Calculated properties

Ta3W2N5 [Amm2, no. 38], neutral nitrogen vacancy (V_N) (site 3 of 5), 50-atom host supercell
functional: r²SCAN+SOC
DOS near EF (about ±0.4 eV): 0.301 states/eV per atom

Ti2Co2NiSi4 [P-3m1, no. 164], copper incorporated on the cobalt sublattice (Cu_Co), 25% Cu doping
functional: DFT-PBEsol
remark: doubtful: the average over energy may be far from the value at the Fermi level itself, and can even change the other way
DOS near EF (about ±0.4 eV): 0.435 states/eV per atom

MoP2 [Cmc21]
functional: HISS
DOS near EF (about ±0.4 eV): 0.112 states/eV per atom

RhSn4 [I4_1/acd, no. 142]
functional: vdW-DF3-opt2
remark: doubtful
DOS near EF (about ±0.4 eV): 0.394 states/eV per atom

LaPtSn2 [P2_1/m, no. 11]
functional: DFT-PBEsol
DOS near EF (about ±0.4 eV): 0.379 states/eV per atom

TiNb3C2N2 [I4/mmm]
functional: DFT-r2SCAN
DOS near EF (about ±0.4 eV): 0.406 states/eV per atom

Sc3SnO [Pm-3m]
functional: OFR2
DOS near EF (about ±0.4 eV): 0.968 states/eV per atom

MnGa4 [R-3m, no. 166], chromium incorporated on the manganese sublattice (Cr_Mn), substitution level 1/6
functional: DFT-HSE06
DOS near EF (about ±0.4 eV): 0.206 states/eV per atom
degree of spin polarisation around EF: 1.82 %
total spin moment ms of the cell: 0.154 Bohr magnetons
largest local magnetic moment (spin contribution): 2.593 Bohr magnetons

Ni11SbGe4S16 [I-4m2, no. 119]
functional: DFT (LDA)
DOS near EF (about ±0.4 eV): 0.728 states/eV per atom

NbRh [P4/mmm, no. 123], sodium incorporated on the rhodium sublattice (Na_Rh), substitution level 1/16
functional: HSEsol
DOS near EF (about ±0.4 eV): 0.616 states/eV per atom

BaAgSi [P213], Ca substituting for Ba, 1 in 8
functional: DFT-r2SCAN
DOS near EF (about ±0.4 eV): 0.483 states/eV per atom

CuFe2S3 [Pnma], P substituting for S (next to 2 Cu and 2 Fe), 1 in 12
functional: DFT-HSE06
remark: doubtful: it relaxed to a cell whose proportions differ from the given one's by over 8%
DOS near EF (about ±0.4 eV): 0.263 states/eV per atom

Au8Ag3Ga2 [Cmmm, no. 65]
functional: SG4
DOS near EF (about ±0.4 eV): 0.307 states/eV per atom

VMnFeAl [F-43m], Sn substituting for Al, 1 in 8
functional: SCAN+rVV10
remark: doubtful
DOS near EF (about ±0.4 eV): 0.563 states/eV per atom
total spin moment ms of the cell: 7 Bohr magnetons

Sc3Ir2Co [P-3m1, no. 164], zirconium incorporated on the scandium sublattice (Zr_Sc) (next to 1 Co and 7 Ir), 16.7% Zr doping
functional: HSEsol
DOS near EF (about ±0.4 eV): 0.248 states/eV per atom
total spin moment ms of the cell: 1.553 Bohr magnetons
largest local magnetic moment (spin contribution): 1.647 Bohr magnetons

Sc6PtSe5 [C2/m, no. 12]
functional: DFT-r2SCAN
DOS near EF (about ±0.4 eV): 0.434 states/eV per atom

MgIrZn [C2/m, no. 12]
functional: DFT-r2SCAN
DOS near EF (about ±0.4 eV): 0.520 states/eV per atom

Y3PdZn3Si2 [P31m, no. 157], neutral yttrium vacancy (V_Y), 27-atom host supercell
functional: DFT-PBEsol
DOS near EF (about ±0.4 eV): 0.457 states/eV per atom

ZnIr2Sn2 [P-3m1, no. 164], neutral interstitial carbon (C_i), 30-atom host supercell
functional: DFT-HSE06
DOS near EF (about ±0.4 eV): 0.226 states/eV per atom

Heusler TiCo2Al [Fm-3m], Ga substituting for Al, 1 in 8
functional: DFT-r2SCAN
DOS near EF (about ±0.4 eV): 0.357 states/eV per atom
degree of spin polarisation around EF: 80.87 %
total spin moment ms of the cell: 8 Bohr magnetons
largest local magnetic moment (spin contribution): 0.828 Bohr magnetons

MgGa6Al [P4/mmm, no. 123], tin incorporated on the gallium sublattice (Sn_Ga) (next to 8 Ga and 4 Mg), 16.7% Sn doping
functional: DFT-PBEsol
DOS near EF (about ±0.4 eV): 0.389 states/eV per atom

Nb8Mn5Fe3 [Pm-3m]
functional: DFT-r2SCAN
DOS near EF (about ±0.4 eV): 0.598 states/eV per atom
degree of spin polarisation around EF: 28.64 %
largest local magnetic moment (spin contribution): 1.797 Bohr magnetons
energy of mixing ΔE_mix (reference states: NbMn and NbFe, both in space group Pm-3m): 16.76 meV per atom

Ir3NiSi2 [P-4m2, no. 115], neutral nickel vacancy (V_Ni), 24-atom host supercell
functional: r²SCAN+rVV10
DOS near EF (about ±0.4 eV): 0.629 states/eV per atom

Ta3Nb4 [I4/mmm], Zr substituting for Ta (site 1 of 2), 1 in 15
functional: DFT-PBEsol
DOS near EF (about ±0.4 eV): 1.393 states/eV per atom

TiCuAl2 [P1, no. 1], neutral aluminum vacancy (V_Al) (next to 9 Al and 3 Cu), 36-atom host supercell
functional: HSE12s
DOS near EF (about ±0.4 eV): 0.557 states/eV per atom

YTaN2 [Pnma, no. 62], lanthanum incorporated on the yttrium sublattice (La_Y), substitution level 1/8
functional: HSE03
DOS near EF (about ±0.4 eV): 0.165 states/eV per atom

Nb2Mo2WAl [Cm]
functional: revTPSS
DOS near EF (about ±0.4 eV): 0.824 states/eV per atom

HfPt6Ga [P4/mmm, no. 123]
functional: rev-vdW-DF2
DOS near EF (about ±0.4 eV): 0.491 states/eV per atom

LTO La2CuO4, scandium incorporated on the lanthanum sublattice (Sc_La), substitution level 1/8
functional: r²SCAN+SOC
DOS near EF (about ±0.4 eV): 0.152 states/eV per atom

FeCo8 [C2/m]
functional: HISS
remark: doubtful: the cells may be in different spin or electronic states, so their differences needn't come from the stated change
DOS near EF (about ±0.4 eV): 0.226 states/eV per atom
degree of spin polarisation around EF: -17.20 %
largest local magnetic moment (spin contribution): 3.405 Bohr magnetons

Hf2S3 [R-3, no. 148], neutral interstitial hydrogen (H_i), 30-atom host supercell
functional: DFT-PBEsol
remark: doubtful: it relaxed to a cell whose proportions differ from the given one's by over 8%
DOS near EF (about ±0.4 eV): 0.351 states/eV per atom

Ti4AlC2O [Amm2, no. 38]
functional: DFT-HSE06
DOS near EF (about ±0.4 eV): 0.274 states/eV per atom